Fe4C (P-43m): calculated and measured properties

Lattice constant a: calculated: DFT (PBE) 3.853 Å | expt.: 3.878 Å